Compound, Space group, Case, Method, Result
2H-SiC, P63mc, "(10-10) surface, 8.0 Å film, hydrogen-capped", LDA, IP 5.11 eV
AlBN2, #160, "neutral N vacancy (V_N) (site 1 of 4), 32-atom cell", PBE, total magnetization of the cell 0.906 Bohr magnetons; largest local magnetic moment (spin contribution) 0.038 Bohr magnetons
TaNbC, P3m1, -, MACE-MPA-0 (machine-learned potential), single-crystal elastic constant C44 80.13 GPa
Hg3AuO2, #51, -, LDA, D(E) averaged from about 0.4 eV below to about 0.4 eV above E_F 0.341 states/eV per atom